{"formula": "antiperovskite Sc3AlC (310)", "sg": "Pm-3m, No. 221", "xc": "DFT (PBEsol)", "E_surf [J/m²]": 1.91}
{"formula": "RuGa3", "sg": "P42/mnm, No. 136", "xc": "r2SCANh", "net spin moment [Bohr magnetons per atom]": 0.00}
{"formula": "red copper oxide", "sg": "Pn-3m, No. 224", "case": "without spin polarization", "experimental value": "Cu2O (cuprite, Pn-3m): band gap 2.06 eV", "xc": "r2SCAN+U", "computed minimum direct band gap [eV]": 0.79}
{"formula": "AsTe5", "sg": "Cmmm, No. 65", "xc": "r2SCAN+rVV10", "formation energy from the elements [eV per atom]": 0.08}
{"formula": "TaOsSi", "sg": "P-62m", "case": "(11-21) surface", "xc": "r2SCAN meta-GGA", "energy of hydrogen adsorption with the regularized-restored SCAN (r²SCAN) functional [eV]": -0.82, "energy of adsorption of OH (r²SCAN meta-GGA) [eV]": -1.45, "ΔE(H*) − ΔE(OH*) computed with r2SCAN [eV]": 0.63}
{"formula": "SrIn2P2", "sg": "P63/mmc, No. 194", "xc": "the study of doping limits (r2SCAN, against HSE06's band edges)", "n-type doping limit (E_CBM − E_F) [eV]": -0.20, "E_F − E_V at the p-type doping limit [eV]": -1.11}
{"formula": "TmAgPb (10-10)", "sg": "P-62m, No. 189", "xc": "r2SCAN meta-GGA", "E_surf [J/m²]": 1.08}
{"formula": "Mg3MnNi8 (10-11)", "sg": "R3m, No. 160", "xc": "r2SCAN meta-GGA", "energy of adsorption of COOH (r²SCAN meta-GGA) [eV]": -2.03, "energy of adsorption of HCOO (r²SCAN meta-GGA) [eV]": -2.80, "r2SCAN adsorption energy difference (COOH minus HCOO) [eV]": 0.768}